Simulation summary

Calculations on trigonal AlGaInP₃ (space group P3m1) with GFN1-xTB (tight binding) yield a shear modulus (VRH average) of 33.18 GPa, a Hill Young's modulus EH of 86.08 GPa, an elastic tensor component C11 of 118.5 GPa, an elastic tensor component C12 of 47.23 GPa, an elastic tensor component C13 of 42.54 GPa and an elastic tensor component C33 of 134.7 GPa.